Computed values

gaseous NiCl2(OH2), name: aquadichloronickel by ωB97X-D3(BJ) -> distance from central Ni to ligand Cl 2.127 Å, Ni-O internuclear distance 2.039 Å, Cl–Ni–Cl angle 160 deg, Cl–Ni–O interatomic angle 98 deg
gaseous NiCl2, name: nickel dichloride by ωB97X-D3(BJ) -> distance from central Ni to ligand Cl 2.065 Å, Cl–Ni–Cl angle 180 deg